DFT results

GeS$_{2}$ glass, reaction Ge-S + H2 → Ge-H + H-S of one molecule with one Ge-S bond, pre-reaction complex at a representative 2.26 Å Ge–S bond, attacked Ge coordinated by 4 S, leaving S by 2 Ge at 83° to that bond; r2SCAN+rVV10 (remark: a learned potential made the glass); Bader charge on the attacked Ge atom: 1.40 e; AIM charge on the departing sulfur atom: -0.70 e; partial charge (Bader) on the attacking H of the molecule: -0.01 e; QTAIM charge of the transferred H atom: 0.00 e